{"formula": "O(2×2)/Ru(0001) surface with hcp-site O at 1/4 ML coverage", "case": "surface Ru atom (bonded to O and 9 Ru, and to C of the adsorbate; 1.1 Å below the adsorbate-free surface's top heavy atom) beside intact adsorbed COS, θ = 0.99 nm⁻²", "xc": "r2SCAN+rVV10", "remark": "partly dissociated, with a bond stretched by over 18%; at best metastable, as a reacted form is lower", "bond length Ru-O [Å]": 2.04, "shortest bond length Ru-Ru [Å]": 2.62, "longest bond length Ru-Ru [Å]": 2.81, "bond length Ru-C (to the adsorbate) [Å]": 2.02}